Simulation summary

We ran ωB97M-V/SMD//B3LYP-D4 on the cleavage of the Si-N bond in Si(NH2)(OH)2-NHSiH3 (a Si3N4 model cluster) by aqueous F⁻ (3 added explicit waters, c(etchant) = 1 mol/L, along the associative path) (remark: this method missed its lab check) and found that its Gibbs energy of the third intermediate relative to the separated reactants (adduct, 25 °C) is 44.7 kJ/mol and its Gibbs energy of the product complex relative to the separated reactants (25 °C) is 5.7 kJ/mol.
We ran r²SCAN + Boltzmann transport with a constant mean free path on YRu2P2 (I4/mmm) (r2SCAN structure) (remark: not checked against measurements) and found that its transverse orbital magnetoresistance Δρ/ρ (averaged over three axes, with field times mean free path at 100 T nm) is 0.80 %, its transverse orbital magnetoresistance Δρ/ρ (averaged over three axes, with field times mean free path at 1000 T nm) is 17 %, its longitudinal orbital magnetoresistance Δρ/ρ (averaged over three axes, with field times mean free path at 100 T nm) is 0.47 % and its longitudinal orbital magnetoresistance Δρ/ρ (averaged over three axes, with field times mean free path at 1000 T nm) is 10 %.
When a P-for-Hf substitution (PHf) in monoclinic HfO2 (P2_1/c) (charge 0, spin 1/2, about C1 symmetry, nucleus: O with 1 P at 1.57 Å and 2 Hf at 2.21 to 2.29 Å, 1.57 Å from the atom with the most spin) is calculated with r²SCAN on HSE06 geometries (remark: this charge is never the stable one), the quadrupole coupling eQVzz/h of ¹⁷O is -5.84 MHz and the net spin on the atom (in its Voronoi cell) is 0.080 electrons.
When the reaction SiH3Cl(g) → SiH2Cl* + H* (dissociative adsorption) at neighbouring atoms of two dimers in one row (bare Si and bare Si) on clean Si(001)-2×1 (2.36 nm² cell) is calculated with r²SCAN+rVV10, the Si-Si distance at the transition state (a bond that the reaction forms) is 2.93 Å, the H-Si distance at the transition state (a bond that the reaction forms) is 1.82 Å, the Si-H distance at the transition state (a bond that the reaction breaks) is 1.63 Å and the lower bound on the transition state's imaginary frequency is 152 cm-1.